First-principles data

Q: What does DFT-r2SCAN give for ScZrAlB2 in P3m1?
A: The magnetic moment is 0.00 μB/atom.

Q: What does DFT-r2SCAN give for TiV2B4C in R-3m?
A: The magnetic moment is 0.00 μB/atom.

Task: estimate the DFT-PBEsol result for YTaC2 in R-3m.
Answer: magnetic moment 0.00 μB/atom

Q: What does DFT-r2SCAN give for Ca2In5Si in P4/mmm?
A: The magnetic moment is 0.00 μB/atom.

Q: What does r²SCAN+rVV10 give for MgZnGeTe3 in R3m?
A: The magnetic moment is 0.00 μB/atom.

Task: estimate the DFT-PBEsol result for ScAlB4 in P6/mmm.
Answer: magnetic moment 0.00 μB/atom

Task: estimate the DFT-PBE result for Ti4Ru3Cu2 in I4/mmm.
Answer: magnetic moment 0.00 μB/atom

Q: What does DFT-r2SCAN give for LaAuSe2 in Pbcm?
A: The magnetic moment is 0.00 μB/atom.

Q: What does DFT-r2SCAN give for NaTaS3 in Pnma?
A: The magnetic moment is 0.00 μB/atom.

Task: estimate the DFT-r2SCAN result for Lu3TlN in Pm-3m.
Answer: magnetic moment 0.00 μB/atom

Q: What does r²SCAN+rVV10 give for Hg2P2O7·2H2O in P-1?
A: The magnetic moment is 0.00 μB/atom.

Task: estimate the DFT-r2SCAN result for KVW3O12 in R3.
Answer: magnetic moment 0.00 μB/atom

Task: estimate the DFT-r2SCAN result for WO3 in Ima2.
Answer: magnetic moment 0.00 μB/atom

Task: estimate the r²SCAN+rVV10 result for K2AuC6 in P-3m1.
Answer: magnetic moment 0.00 μB/atom

Task: estimate the DFT-PBEsol result for Ti3In in Pm-3n.
Answer: magnetic moment 0.00 μB/atom

Q: What does r²SCAN+rVV10 give for Rb3Zn3H2F7 in Pmmm?
A: The magnetic moment is 0.00 μB/atom.